DFT results

## reconstruction of clean monoclinic HfO2(001) in which 2 F were then put in place of O at 2.8 per nm², recoil ejection of HfF3 from the surface, whole HfF3 group kicked away from the surface along its normal, ligands shared with neighbours included, 4 Hf-O and 3 F-Hf surface bonds, Hf 1.60 Å below the topmost atom, 1.06 nm² slab cell at 0 K
r²SCAN molecular dynamics results
remark: not checked against measurements
estimated outward kinetic energy of the ejected HfF3 after a recoil of 30.52 eV: 1.63 eV